Crystal  Space group  System  Theory  Remark  Average of the 4 shortest interatomic distances from the Sc site [Å]
Al3ScO6  Pm  -  PBEsol  -  1.955
Al2Sc3InN6  Cm  -  PBEsol  -  2.133
LiScS2  P3m1  on the lattice of LiGaS2  PBEsol  doubtful  2.391
InScBN3  Cm  -  PBEsol  -  2.070
Al3Ga2ScN6  Cm  -  PBEsol  -  2.045
In2ScAlN4  Pm  -  PBE  -  2.132
Al2ScInN4  Pm  -  PBEsol  -  2.093
AlGaScN3  Cc  -  PBEsol  -  2.103
ordered Sc0.375Al0.625N  Cm  -  PBEsol  -  2.063
ScCuO2  P4/mmm  -  PBEsol  doubtful  2.370
AlScRb6O6  Cm  -  PBE  -  2.011
ScCN  C2/m  -  r2SCAN  -  2.193
ordered Ga0.5Sc0.5N  Cm  -  PBE  -  2.095
AlSc2BN4  Pm  -  PBEsol  -  2.173
In3ScN4  Pm  -  PBEsol  -  2.096
Ga2ScN3  Cm  -  PBEsol  -  2.057
Al2Ga3ScN6  Cm  -  PBE  -  2.067
ordered Sc0.75Al0.25N  Cm  -  r2SCAN  -  2.135
GaSc2N3  Pm  -  PBEsol  -  2.081